gas-phase abstraction Ru(cod)(CO)3 + OH → Ru(cyclo[CH2CH2CHCHCH2CHCHCH])(CO)3 + H2O, cod: 1,5-cyclooctadiene; ωB97X-D3(BJ); Hirshfeld charge on the Ru in the first product: 0.29 e; O-H distance (new bond in the second product): 0.96 Å; O-H Mayer bond order (new bond in the second product): 1.00; Hirshfeld charge on the O in the second product: -0.33 e